rigid-ion Morse (force field) predicts that Zn2SnGeO6 (R3) (+2% uniaxial strain along [0001]) has a volume of 10.6 Å³/atom. PBEsol gives LaYAl2O6 (I-42m) (-3.6% uniaxial strain along [100], other dimensions held) a mean electron mass of 0.61 m_e. PBE gives Al4Ga4P5As3 (Cm) a calculated smallest direct gap of 1.306 eV. PBE gives chalcopyrite zinc germanium phosphide (I4̄2d) a mean electron mass of 0.37 m_e.